First-principles data

monoclinic lithium hexafluorotitanate(III), (0 1 0) facet, terminated by 3 Li over Li6F12 by r²SCAN+U => occupied surface-state level above the bulk VBM 0.11 eV, E_CBM − E_SS (lowest unoccupied surface state) 0.23 eV, tensile surface stress τ averaged over in-plane directions -0.2 N/m
magnesium hexafluorostannate (MgSnF6) [R-3], (11-20) facet, terminated by half a layer of F over half a layer of F and F by r2SCAN => occupied surface-state level above the bulk VBM 1.91 eV, tensile surface stress τ averaged over in-plane directions 0.1 N/m